Simulation summary

When ScY<sub>2</sub>N<sub>3</sub> [C2/m, monoclinic] is calculated with r2SCAN, the total magnetic moment per atom is 0.00 μB per atom.
We ran r2SCAN on Zr<sub>3</sub>MgN [Pm-3m, cubic] and found that its total magnetic moment per atom is 0.00 μB per atom.
When ZnZr<sub>2</sub>As [P2<sub>1</sub>/m, monoclinic] is calculated with r2SCAN, the total magnetic moment per atom is 0.00 μB per atom.
We ran r2SCANh on NbTl<sub>3</sub>O<sub>4</sub> [P6<sub>3</sub>, hexagonal] and found that its total magnetic moment per atom is 0.00 μB per atom.
When CaLa2S4 [I-42d] is calculated with r2SCAN, the total magnetic moment per atom is 0.00 μB per atom.
When SnInPd<sub>3</sub> [Cmcm, orthorhombic] is calculated with r2SCAN, the total magnetic moment per atom is 0.00 μB per atom.
We ran r2SCAN on Sr3CaAu [Cm] (remark: the magnetic order is undecided) and found that its total magnetic moment per atom is 0.04 μB per atom.
When LaPbCsF<sub>6</sub> [I4mm, tetragonal] is calculated with PBE0, the total magnetic moment per atom is 0.00 μB per atom.
When In<sub>3</sub>TlSe<sub>4</sub> [I422, tetragonal] is calculated with r2SCAN+rVV10, the total magnetic moment per atom is 0.00 μB per atom.
We ran r2SCAN on Al2GeS [I-42d] and found that its total magnetic moment per atom is 0.00 μB per atom.
When Sn<sub>3</sub>GaSc<sub>2</sub> [I4<sub>1</sub>/amd, tetragonal] is calculated with r2SCAN, the total magnetic moment per atom is 0.00 μB per atom.
When Bi6MgO12 [R-3] is calculated with r2SCAN (remark: the magnetic order is undecided), the total magnetic moment per atom is 0.21 μB per atom.
We ran r2SCAN+rVV10 on ZnHg<sub>2</sub>Te<sub>3</sub> [Imm2, orthorhombic] and found that its total magnetic moment per atom is 0.00 μB per atom.
When double perovskite BiLuSr<sub>2</sub>O<sub>6</sub> is calculated with r2SCAN, the total magnetic moment per atom is 0.00 μB per atom.
When olivine-type MnCaSiO<sub>4</sub> is calculated with r2SCAN+U, the total magnetic moment per atom is 0.00 μB per atom.
We ran r2SCAN+rVV10 on Ba5In4Bi5 [P4nc] and found that its total magnetic moment per atom is 0.00 μB per atom.
When Fe4Zn [I4/m] is calculated with r2SCAN, the total magnetic moment per atom is 2.13 μB per atom.
When AlCo<sub>6</sub>Sc<sub>12</sub> [Im-3, cubic] is calculated with r2SCAN, the total magnetic moment per atom is 0.05 μB per atom.
We ran r2SCAN on CaGeF<sub>6</sub> [R-3, rhombohedral] and found that its total magnetic moment per atom is 0.00 μB per atom.
When LaCO [C2/m, monoclinic] is calculated with r2SCAN+rVV10, the total magnetic moment per atom is 0.00 μB per atom.
When Ta<sub>2</sub>La<sub>3</sub>N<sub>6</sub> [I4/mmm, tetragonal] is calculated with r2SCAN, the total magnetic moment per atom is 0.00 μB per atom.
We ran r2SCAN on ordered In<sub>0.5</sub>GaAl<sub>0.5</sub>O<sub>3</sub> [Pna2<sub>1</sub>, orthorhombic] and found that its total magnetic moment per atom is 0.00 μB per atom.
When ReScSi [Pnma, orthorhombic] is calculated with r2SCAN, the total magnetic moment per atom is 0.00 μB per atom.
We ran r2SCAN+U on CuV2(PO4)3 [C2] and found that its total magnetic moment per atom is 0.11 μB per atom.